With DFT-PBEsol, we obtain for the (010) orthorhombic CoGa2Al6 surface in Immm, No. 71 (film thickness 11.9 Å) a work function of 4.21 eV.